Compound, Space group, System, lab value, Theory, Result
ZnCl2, -, "sheet, +1.5% biaxial strain in its plane", -, PBEsol+U, min. optical phonon freq. at Γ (imag. as negative) 127.6 cm⁻¹
KTlCdSnTe4, I222, -, -, PBEsol, min. optical phonon freq. at Γ (imag. as negative) 22.95 cm⁻¹
KAlO2, Pbca, -, refractive index 1.603 (at 589 nm), PBEsol, min. optical phonon freq. at Γ (imag. as negative) 10.28 cm⁻¹; average ε∞ 2.767; isotropically averaged refractive index n(λ → ∞) 1.663
Re₅Ag₃, "Cmm2, No. 35", -, -, PET-MAD-S 1.6 (machine-learned potential), min. optical phonon freq. at Γ (imag. as negative) -87.95 cm⁻¹
C3H6N2S, P21/c, at 0.5 GPa, -, PET-OMAD-S+D3(BJ) (machine-learned potential), min. optical phonon freq. at Γ (imag. as negative) 44.08 cm⁻¹
YNiAl₄Ga₂, "R3̄m, No. 166", -, -, PET-OMat-S (machine-learned potential), min. optical phonon freq. at Γ (imag. as negative) 75.02 cm⁻¹
C₇H₅IO₂, "P2₁, No. 4", at 4.5 GPa, -, PET-OMat-S+D3(BJ) (machine-learned potential), min. optical phonon freq. at Γ (imag. as negative) 44.07 cm⁻¹
MnNi₆, "C2/m, No. 12", -, -, MEAM (force field), min. optical phonon freq. at Γ (imag. as negative) 139.3 cm⁻¹
C6H2F4O2, P21/c, "+3% biaxial strain in the (010) plane, other dimensions held", -, r²SCAN+D3(BJ), min. optical phonon freq. at Γ (imag. as negative) 36.79 cm⁻¹
Na₂Se₅, "C2/m, No. 12", -, -, PBEsol, min. optical phonon freq. at Γ (imag. as negative) 41.66 cm⁻¹
C₂₆H₈Cl₂F₁₄N₂O₄, "P1̄, No. 2", -, -, HSE06+D3(BJ), min. optical phonon freq. at Γ (imag. as negative) 30.36 cm⁻¹
Fe₃Co₄Ni₅, "Pmm2, No. 25", -, -, EAM (force field), min. optical phonon freq. at Γ (imag. as negative) 104.6 cm⁻¹